DFT results

## melt-quenched amorphous InGaZnO4 (quench rate 270 K/ps), O atom (bonded to 2 In, 1 Ga and 1 Zn; 3.74 Å from the defect) at an O vacancy holding one H (charge -1; as H on metal; the missing O was bonded to 1 In, 1 Ga and 2 Zn; nearest metals Zn at 1.7 Å, Zn at 1.8 Å, Ga at 1.8 Å, In at 2.6 Å and Zn at 3.3 Å)
r²SCAN results
remark: not checked against measurements; a learned potential made the glass; it may ionize in a larger cell; metals trap two of the electrons, and in HSE06 such forms are almost never as stable as charge +1; without the cell's charged background, about 0.2 eV higher per unit of positive charge; with the core hole its sign may differ
O 1s binding energy shift without final-state effects, relative to the O average in the defect-free film: 0.11 eV
O 1s binding energy shift without final-state effects, relative to the same atom in the absence of the defect: 0.06 eV